First-principles data

crystal	symmetry	functional	remark	K/G	longitudinal speed of sound [km s⁻¹]	shear sound velocity [km s⁻¹]	Debye velocity [km s⁻¹]	θ$_{Debye}$ [K]	minimum lattice thermal conductivity κ$_{min}$ [W/(m·K)]
In$_3$Au$_2$CuLa$_3$	#189	r²SCAN	metallic, and in good metals electrons carry most of the heat	2.54	3.52	1.79	2.00	204	0.46
In$_3$AgPdIrY$_3$	#174	r²SCAN	metallic, and in good metals electrons carry most of the heat	2.40	4.09	2.12	2.37	252	0.59
La2ZrSe5	Pnma	r²SCAN+rVV10	-	2.02	4.30	2.35	2.62	267	0.59
Sc$_3$PdO$_6$	#148	r²SCAN	-	2.55	7.58	3.84	4.31	561	1.6
Zr8Cu3Zn	P4/mmm	r²SCAN	metallic, and in good metals electrons carry most of the heat	2.45	4.96	2.55	2.86	315	0.77
InNi$_2$La$_4$B$_6$	#166	r²SCAN	metallic, and in good metals electrons carry most of the heat	1.23	5.16	3.22	3.55	421	1.0
LiAcBe2H8	P-3	r²SCAN	-	1.04	3.92	2.54	2.79	380	1.0
NiTa$_2$Te$_6$	#12	r²SCAN+rVV10	metallic, and in good metals electrons carry most of the heat	2.63	2.45	1.23	1.38	137	0.30